{"formula": "adlayer of EtCp on Si-terminated IrSi(011) (axes b < a < c)", "case": "supercell area of 1.57 nm²", "xc": "optB88-vdW//rev-vdW-DF2", "remark": "not checked against measurements", "mean formation energy per adsorbate (5.1 per nm², against CH4(g) and H2(g)) [eV]": 6.29}
{"formula": "B-covered Mo(111) surface (atomic B adlayer)", "case": "supercell area of 1.2 nm²", "xc": "rev-vdW-DF2", "remark": "lies above a mixture of thinner and denser layers in rev-vdW-DF2", "mean formation energy per adsorbate (3.3 per nm², against BH3(g) and H2(g)) [eV]": -1.76, "mean formation energy per adsorbate (4.2 per nm², against BH3(g) and H2(g)) [eV]": -1.77, "mean formation energy per adsorbate (5.8 per nm², against BH3(g) and H2(g)) [eV]": -1.71}
{"formula": "an adlayer of atomic C on Al/Ru-terminated RuAl(110)", "case": "1.01 nm² cell", "xc": "RPBE//rev-vdW-DF2", "remark": "not checked against measurements; lies above a mixture of thinner and denser layers in rev-vdW-DF2", "mean formation energy per adsorbate (9.9 per nm², against CH4(g) and H2(g)) [eV]": 2.65}
{"formula": "C-covered Ru(10-15) surface (atomic C adlayer)", "case": "supercell area of 1.35 nm²", "xc": "optB88-vdW//rev-vdW-DF2", "remark": "the surface itself rearranges", "mean formation energy per adsorbate (8.9 per nm², against CH4(g) and H2(g)) [eV]": 1.39, "mean formation energy per adsorbate (12.6 per nm², against CH4(g) and H2(g)) [eV]": 1.54, "mean formation energy per adsorbate (13.3 per nm², against CH4(g) and H2(g)) [eV]": 1.65}
{"formula": "Br/Al3Ta(110) adlayer system with atomic Br on the Al termination", "case": "supercell area of 1.4 nm²", "xc": "optB88-vdW//rev-vdW-DF2", "remark": "not checked against measurements; the surface itself rearranges; may be far too high, as forms that rebuild the surface were set aside", "mean formation energy per adsorbate (7.9 per nm², against Br2(g)) [eV]": -1.97, "mean formation energy per adsorbate (8.6 per nm², against Br2(g)) [eV]": -1.88, "mean formation energy per adsorbate (10.0 per nm², against Br2(g)) [eV]": -1.70}
{"formula": "Si-covered Ir(211) surface (atomic Si adlayer)", "case": "supercell area of 1.09 nm²", "xc": "optB88-vdW//rev-vdW-DF2", "mean formation energy per adsorbate (12.8 per nm², against SiH4(g) and H2(g)) [eV]": -1.15}
{"formula": "adlayer of RhCp on Si-terminated MnP-type RhSi(011) (axes b < a < c)", "case": "supercell area of 1.58 nm²", "xc": "RPBE//rev-vdW-DF2", "remark": "not checked against measurements", "mean formation energy per adsorbate (0.6 per nm², against Rh(s), CH4(g) and H2(g)) [eV]": 5.38, "mean formation energy per adsorbate (1.3 per nm², against Rh(s), CH4(g) and H2(g)) [eV]": 5.45, "mean formation energy per adsorbate (1.9 per nm², against Rh(s), CH4(g) and H2(g)) [eV]": 5.48, "mean formation energy per adsorbate (2.5 per nm², against Rh(s), CH4(g) and H2(g)) [eV]": 5.52, "mean formation energy per adsorbate (3.2 per nm², against Rh(s), CH4(g) and H2(g)) [eV]": 6.03, "mean formation energy per adsorbate (3.8 per nm², against Rh(s), CH4(g) and H2(g)) [eV]": 6.48}
{"formula": "an adlayer of SiCl on Co(0001)", "case": "0.85 nm² cell", "xc": "r²SCAN+rVV10//rev-vdW-DF2", "remark": "not checked against measurements; its magnetic state may differ from rev-vdW-DF2's; the program warned about an electronic state", "mean formation energy per adsorbate (8.2 per nm², against SiH4(g), HCl(g) and H2(g)) [eV]": -1.94}
{"formula": "SiH3 adlayer on the Si-terminated PtSi(011) surface (axes b < a < c)", "case": "supercell area of 1.58 nm²", "xc": "rev-vdW-DF2", "remark": "not checked against measurements", "mean formation energy per adsorbate (7.6 per nm², against SiH4(g) and H2(g)) [eV]": -0.51, "mean formation energy per adsorbate (8.9 per nm², against SiH4(g) and H2(g)) [eV]": -0.27, "mean formation energy per adsorbate (10.1 per nm², against SiH4(g) and H2(g)) [eV]": -0.05}
{"formula": "adlayer of CuCp on Al-terminated θ-CuAl2(001)", "case": "supercell area of 1.46 nm²", "xc": "optB88-vdW//rev-vdW-DF2", "remark": "not checked against measurements", "mean formation energy per adsorbate (0.7 per nm², against Cu(s), CH4(g) and H2(g)) [eV]": 5.32, "mean formation energy per adsorbate (1.4 per nm², against Cu(s), CH4(g) and H2(g)) [eV]": 5.30, "mean formation energy per adsorbate (2.1 per nm², against Cu(s), CH4(g) and H2(g)) [eV]": 5.27, "mean formation energy per adsorbate (2.7 per nm², against Cu(s), CH4(g) and H2(g)) [eV]": 5.24, "mean formation energy per adsorbate (3.4 per nm², against Cu(s), CH4(g) and H2(g)) [eV]": 5.37, "mean formation energy per adsorbate (4.1 per nm², against Cu(s), CH4(g) and H2(g)) [eV]": 5.48}
{"formula": "SiF-covered Si-terminated CoSi2(111)", "case": "supercell area of 1.12 nm²", "xc": "RPBE//rev-vdW-DF2", "remark": "not checked against measurements", "mean formation energy per adsorbate (0.9 per nm², against HF(g), SiH4(g) and H2(g)) [eV]": -1.50, "mean formation energy per adsorbate (3.6 per nm², against HF(g), SiH4(g) and H2(g)) [eV]": -1.37, "mean formation energy per adsorbate (5.4 per nm², against HF(g), SiH4(g) and H2(g)) [eV]": -1.33, "mean formation energy per adsorbate (8.1 per nm², against HF(g), SiH4(g) and H2(g)) [eV]": -1.27, "mean formation energy per adsorbate (9.0 per nm², against HF(g), SiH4(g) and H2(g)) [eV]": -1.15, "mean formation energy per adsorbate (9.9 per nm², against HF(g), SiH4(g) and H2(g)) [eV]": -1.03}
{"formula": "CN-covered Mo/Si-terminated tetragonal MoSi2(110)", "case": "supercell area of 1.25 nm²", "xc": "RPBE//rev-vdW-DF2", "remark": "not checked against measurements; the surface itself rearranges", "mean formation energy per adsorbate (11.2 per nm², against CH4(g), NH3(g) and H2(g)) [eV]": 3.64, "mean formation energy per adsorbate (12.0 per nm², against CH4(g), NH3(g) and H2(g)) [eV]": 3.77, "mean formation energy per adsorbate (12.8 per nm², against CH4(g), NH3(g) and H2(g)) [eV]": 3.88}
{"formula": "CH3C(ads) layer on ScSi(010) (Sc/Si-term., c < a < b)", "case": "supercell area of 1.16 nm²", "xc": "r²SCAN+rVV10//rev-vdW-DF2", "remark": "not checked against measurements", "mean formation energy per adsorbate (0.9 per nm², against CH4(g) and H2(g)) [eV]": 2.20, "mean formation energy per adsorbate (1.7 per nm², against CH4(g) and H2(g)) [eV]": 2.09, "mean formation energy per adsorbate (2.6 per nm², against CH4(g) and H2(g)) [eV]": 2.14, "mean formation energy per adsorbate (3.4 per nm², against CH4(g) and H2(g)) [eV]": 2.13, "mean formation energy per adsorbate (4.3 per nm², against CH4(g) and H2(g)) [eV]": 2.12, "mean formation energy per adsorbate (5.2 per nm², against CH4(g) and H2(g)) [eV]": 2.14}
{"formula": "layer of atomic oxygen adsorbed on silicon-terminated TiSi(210) (cell axes ordered b < c < a)", "case": "supercell area of 0.97 nm²", "xc": "rev-vdW-DF2", "remark": "not checked against measurements; the surface itself rearranges; may be far too high, as forms that rebuild the surface were set aside; the thin slab's top layer has slid", "mean formation energy per adsorbate (21.5 per nm², against O2(g)) [eV]": -3.68}
{"formula": "an adlayer of Cp on Ni-terminated δ-Ni2Si(100) (axes b < a < c)", "case": "1.57 nm² cell", "xc": "r²SCAN+rVV10//rev-vdW-DF2", "remark": "not checked against measurements", "mean formation energy per adsorbate (4.5 per nm², against CH4(g) and H2(g)) [eV]": 6.19}
{"formula": "SiF adlayer on the W(110) surface", "case": "supercell area of 1.14 nm²", "xc": "optB88-vdW//rev-vdW-DF2", "mean formation energy per adsorbate (12.3 per nm², against HF(g), SiH4(g) and H2(g)) [eV]": -2.16}
{"formula": "an adlayer of NiCp on Ni/Si-terminated NiSi(111)", "case": "1.54 nm² cell", "xc": "rev-vdW-DF2", "remark": "not checked against measurements; a forced packing, past saturation", "mean formation energy per adsorbate (5.2 per nm², against Ni(s), CH4(g) and H2(g)) [eV]": 5.49}
{"formula": "an adlayer of CH3CH(CH3)O on Si/Ti-terminated C54-TiSi2(131) (axes a < b < c)", "case": "1.11 nm² cell", "xc": "optB88-vdW//rev-vdW-DF2", "remark": "not checked against measurements; the surface itself rearranges; at best metastable in rev-vdW-DF2; a forced packing, past saturation; may be far too high, as forms that rebuild the surface were set aside", "mean formation energy per adsorbate (7.2 per nm², against CH4(g), H2O(g) and H2(g)) [eV]": 1.89}
{"formula": "an adlayer of CH3C on Rh(211)", "case": "1.07 nm² cell", "xc": "r²SCAN+rVV10//rev-vdW-DF2", "remark": "a forced packing, past saturation; the slab's lower magnetic state isn't used", "mean formation energy per adsorbate (12.2 per nm², against CH4(g) and H2(g)) [eV]": 2.20}
{"formula": "RhAl(110) slab with Al/Rh termination and a CH3CH(CH2)CH3 adsorbate layer", "case": "supercell area of 1.01 nm²", "xc": "r²SCAN+rVV10//rev-vdW-DF2", "remark": "not checked against measurements; the surface itself rearranges; at best metastable in rev-vdW-DF2; a forced packing, past saturation", "mean formation energy per adsorbate (7.9 per nm², against CH4(g) and H2(g)) [eV]": 5.11}
{"formula": "Cu(111) surface with adsorbed single Cu atoms", "case": "supercell area of 0.9 nm²", "xc": "rev-vdW-DF2", "remark": "not checked against measurements; lies above a mixture of thinner and denser layers in rev-vdW-DF2", "mean formation energy per adsorbate (4.4 per nm², against Cu(s)) [eV]": 0.51, "mean formation energy per adsorbate (6.7 per nm², against Cu(s)) [eV]": 0.42, "mean formation energy per adsorbate (8.9 per nm², against Cu(s)) [eV]": 0.30, "mean formation energy per adsorbate (11.1 per nm², against Cu(s)) [eV]": 0.24, "mean formation energy per adsorbate (13.3 per nm², against Cu(s)) [eV]": 0.16, "mean formation energy per adsorbate (15.5 per nm², against Cu(s)) [eV]": 0.09}
{"formula": "CH3O adlayer on the Ru/Si-terminated RuSi(110) surface (CsCl structure)", "case": "supercell area of 0.97 nm²", "xc": "optB88-vdW//rev-vdW-DF2", "remark": "not checked against measurements; the surface itself rearranges; at best metastable in rev-vdW-DF2; may be far too high, as forms that rebuild the surface were set aside", "mean formation energy per adsorbate (10.3 per nm², against CH4(g), H2O(g) and H2(g)) [eV]": 0.61, "mean formation energy per adsorbate (11.3 per nm², against CH4(g), H2O(g) and H2(g)) [eV]": 0.81, "mean formation energy per adsorbate (12.3 per nm², against CH4(g), H2O(g) and H2(g)) [eV]": 1.02}
{"formula": "an adlayer of OH on Si/Ti-terminated Ti5Si3(0001)", "case": "1.44 nm² cell", "xc": "optB88-vdW//rev-vdW-DF2", "remark": "not checked against measurements", "mean formation energy per adsorbate (2.1 per nm², against H2O(g) and H2(g)) [eV]": -2.38}
{"formula": "SiF-covered Si-terminated NiSi2(111)", "case": "supercell area of 1.15 nm²", "xc": "RPBE//rev-vdW-DF2", "remark": "not checked against measurements", "mean formation energy per adsorbate (0.9 per nm², against HF(g), SiH4(g) and H2(g)) [eV]": -0.65, "mean formation energy per adsorbate (5.2 per nm², against HF(g), SiH4(g) and H2(g)) [eV]": -1.12, "mean formation energy per adsorbate (7.8 per nm², against HF(g), SiH4(g) and H2(g)) [eV]": -0.86, "mean formation energy per adsorbate (10.4 per nm², against HF(g), SiH4(g) and H2(g)) [eV]": -0.73, "mean formation energy per adsorbate (12.2 per nm², against HF(g), SiH4(g) and H2(g)) [eV]": -0.54}
{"formula": "SiH-covered Si-terminated tetragonal WSi2(112)", "case": "supercell area of 1.24 nm²", "xc": "optB88-vdW//rev-vdW-DF2", "remark": "not checked against measurements; the surface itself rearranges", "mean formation energy per adsorbate (2.4 per nm², against SiH4(g) and H2(g)) [eV]": -0.26, "mean formation energy per adsorbate (4.8 per nm², against SiH4(g) and H2(g)) [eV]": -0.26, "mean formation energy per adsorbate (10.5 per nm², against SiH4(g) and H2(g)) [eV]": -0.17, "mean formation energy per adsorbate (12.1 per nm², against SiH4(g) and H2(g)) [eV]": -0.13}
{"formula": "CH3C-covered Si-terminated Mo5Si3(110)", "case": "supercell area of 1.01 nm²", "xc": "RPBE//rev-vdW-DF2", "remark": "not checked against measurements; at best metastable in rev-vdW-DF2", "mean formation energy per adsorbate (9.0 per nm², against CH4(g) and H2(g)) [eV]": 2.69}
{"formula": "an adlayer of OH on Al-terminated γ-TiAl(110)", "case": "1.37 nm² cell", "xc": "RPBE//rev-vdW-DF2", "remark": "not checked against measurements; the surface itself rearranges; lies above a mixture of thinner and denser layers in rev-vdW-DF2", "mean formation energy per adsorbate (4.4 per nm², against H2O(g) and H2(g)) [eV]": -0.98, "mean formation energy per adsorbate (6.6 per nm², against H2O(g) and H2(g)) [eV]": -0.97}
{"formula": "C-covered TiN(100) surface with N/Ti termination (atomic C adlayer)", "case": "supercell area of 1.07 nm²", "xc": "RPBE//rev-vdW-DF2", "remark": "not checked against measurements", "mean formation energy per adsorbate (0.9 per nm², against CH4(g) and H2(g)) [eV]": 3.57, "mean formation energy per adsorbate (3.7 per nm², against CH4(g) and H2(g)) [eV]": 3.62}
{"formula": "HfN(100) slab with Hf/N termination and a CHC adsorbate layer", "case": "supercell area of 1.03 nm²", "xc": "r²SCAN+rVV10//rev-vdW-DF2", "remark": "not checked against measurements; the program warned about an electronic state", "mean formation energy per adsorbate (1.0 per nm², against CH4(g) and H2(g)) [eV]": 3.15, "mean formation energy per adsorbate (7.8 per nm², against CH4(g) and H2(g)) [eV]": 3.49}
{"formula": "layer of Zr adatoms on Si-terminated ZrSi2(021) (lattice parameters c < a < b)", "case": "supercell area of 0.92 nm²", "xc": "rev-vdW-DF2", "remark": "not checked against measurements", "mean formation energy per adsorbate (1.1 per nm², against Zr(s)) [eV]": -0.42, "mean formation energy per adsorbate (9.8 per nm², against Zr(s)) [eV]": -0.27}
{"formula": "adsorbed Cp layer on the Si-terminated TaSi2(10-12) surface", "case": "supercell area of 2.04 nm²", "xc": "rev-vdW-DF2", "remark": "not checked against measurements", "mean formation energy per adsorbate (3.9 per nm², against CH4(g) and H2(g)) [eV]": 5.62, "mean formation energy per adsorbate (4.9 per nm², against CH4(g) and H2(g)) [eV]": 5.80}
{"formula": "an adlayer of NH2 on Al/Ir-terminated IrAl(110)", "case": "1.02 nm² cell", "xc": "rev-vdW-DF2", "remark": "not checked against measurements; lies above a mixture of thinner and denser layers in rev-vdW-DF2", "mean formation energy per adsorbate (9.8 per nm², against NH3(g) and H2(g)) [eV]": -0.22}